{"compound": "GaN(10-10) [P63mc] on SrMg2N2(0001) [P-3m1]", "method": "r2SCAN+rVV10", "work of separation [J/m²]": 1.59, "shortest distance across [Å]": 1.97, "interface dipole [eV]": 1.76}
{"compound": "I4/mmm Cs2HgO2(110) on F-43m SiGe(110)", "method": "r2SCAN+rVV10", "work of separation [J/m²]": 0.807, "shortest distance across [Å]": 1.68, "interface dipole [eV]": -2.83}